{"formula": "Lu2 O5 Zr1", "sg": "P2_1/c, no. 14", "xc": "r2SCAN meta-GGA", "formation energy [eV/atom]": -3.82}
{"formula": "Cd1 F4 K4 S1", "sg": "I4/mmm, no. 139", "xc": "HSE06 hybrid DFT", "computed least direct gap [eV]": 2.40, "computed band gap with spin-orbit coupling [eV]": 0.97}